Computed values

With PBE, we obtain for 1T-PtSe2 [P-3m1] (ε_biaxial = -2%, strain plane (0001)) a density of states N(E) averaged over approximately EF ± 0.4 eV of 0.247 states/eV per atom.